DFT results

r²SCAN run on (10-10)-oriented Ti2AlN surface (P63/mmc), 2 N termination above Ti2Al and, on the other side, Ti2Al termination above Ti2Al finished: surface energy averaged over both terminations = 2.51 J m⁻², mean direction-averaged surface stress (tensile positive) = 0.1 N/m